DFT results

With r²SCAN, we obtain for Nb substituting for V (site 2 of 3) in V3RuNi3Si5 [R3m] (1 in 9) a DOS near E$_{F}$ (about ±0.4 eV) of 0.453 states/eV per atom, a spin polarization near E$_{F}$ of 4.04 %, a total magnetic moment per cell of 6.171 μ_B and a max. atomic spin moment m$_{s}$ of 1.000 μ_B. With LDA, we obtain for V$_{P}$ (q = 0) (site 2 of 2) in Sc$_{6}$P$_{3}$As$_{2}$Sb [C2/m] (36-atom cell) a DOS near E$_{F}$ (about ±0.4 eV) of 0.268 states/eV per atom.